Simulation summary

Formula; Space group; System; Theory; Result
Hf₂Se₁₀V₂Zr; No. 12; two-dimensional (2D) nanosheet, thickness 1 layer; DFT (LDA); calculated Eg 0.00 eV
312 MAX phase C₂Hf₃Sn; -; neutral interstitial boron atom (Bᵢ), simulation box of 36 atoms; r2SCAN+SOC; density of electronic states g(E) within roughly 0.4 eV on either side of the Fermi level 0.279 states/eV per atom